Compound	Symmetry	Case	Method	Remark	Result
HfMoN2	P-6m2	-	DFT (PBE)	without LO-TO splitting	top zone-centre optical mode 507 cm^-1
MoO6Re	-	sheet	DFT (PBE)	doubtful	work function Φ 6.06 eV
EuPbSeTe	R3m	biaxial ε∥ = +0.75%, (0001) plane	SevenNet-0 (machine-learned potential)	-	volume 33.1 Å³/atom
LiORbS	P3m1	-	HSE06 hybrid DFT	-	theoretical bandgap 2.05 eV
GeO8Si2Zr	C2	-	DFT (PBE)	-	theoretical minimum direct energy gap 4.592 eV
Cd2InN	Cmcm	-	MACE-MPA-0 (machine-learned potential)	-	formation enthalpy 0.39 eV atom⁻¹
AlO4Ta	P2/c	-	DFT (PBE)	-	theoretical bandgap 3.76 eV
C2HfSi	R3m	-	DFT (PBE)	-	calculated density 7.168 g cm⁻³; average nearest-neighbor distance ⟨dNN⟩ 1.979 angstrom; unit cell dimension a 3.316 angstrom; average of the 4 shortest interatomic distances from the Hf site 2.143 angstrom